First-principles data

A-type lanthanum oxide, Zn atom occupying a La lattice site, charge 0, spin 1/2, about Cs symmetry, nucleus: La with 7 O at 2.34 to 2.79 Å, 2.75 Å from the atom with the most spin, mean of 2 alike / PBEsol on HSE06 geometries (remark: a lower, rearranged state exists; the isotropic part lacks core polarization) / isotropic ¹³⁹La hyperfine coupling a -13.3 MHz / axial ¹³⁹La hyperfine coupling b (A∥ = a + 2b) -0.81 MHz